Simulation summary

Ru(DMPD)2/O₂ thermal ALD process for Ru on Ru(0001), doses: 10 Pa for 2 s then 100 Pa for 10 s, with 5 s purges, dmpd: 2,4-dimethylpentadienyl by a mean-field microkinetic model on optB88-vdW//rev-vdW-DF2 (worse than guessing on published processes) (remark: this model missed its lab check; the model has no sink for the precursor's carbon, so any that stays limits growth) => T_low of the atomic layer deposition window, scanned from 50 to 400 °C 300 °C
Ir deposited on Ir(211) by thermal ALD with alternating Ir(MeCp)(CHD) and H₂O pulses, doses: 10 Pa for 2 s then 100 Pa for 10 s, with 5 s purges, chd: 1,3-cyclohexadiene by a mean-field microkinetic model on r2SCAN+rVV10//rev-vdW-DF2 (worse than guessing on published processes) (remark: this model missed its lab check; every site acts as a step edge in the model; the precursor already loosens a ligand as it lands; the model has no sink for the precursor's carbon, so any that stays limits growth) => T_low of the atomic layer deposition window, scanned from 50 to 400 °C 325 °C
thermal atomic layer deposition of rhodium on Rh(211) from cyclopentadienylbis(ethylene)rhodium(I) with NH₃ as the co-reactant, doses: 10 Pa for 2 s then 100 Pa for 10 s, with 5 s purges by a mean-field microkinetic model on optB88-vdW//rev-vdW-DF2 (worse than guessing on published processes) (remark: this model missed its lab check; every site acts as a step edge in the model; the precursor already loosens a ligand as it lands; the model has no sink for the precursor's carbon, so any that stays limits growth; near this end, the cycles swing, perhaps falsely, and their mean is taken) => T_low of the atomic layer deposition window, scanned from 50 to 400 °C 350 °C
thermal ALD of Mo on Mo(110) from MoH2(EtCp)2, then O3, doses: 10 Pa for 2 s then 100 Pa for 10 s, with 5 s purges by a mean-field microkinetic model on RPBE//rev-vdW-DF2 (worse than guessing on published processes) (remark: this model missed its lab check; the precursor already loosens a ligand as it lands; the model has no sink for the precursor's carbon, so any that stays limits growth; saturation is unsure, as dense layers rebuild the surface) => T_low of the atomic layer deposition window, scanned from 50 to 400 °C 225 °C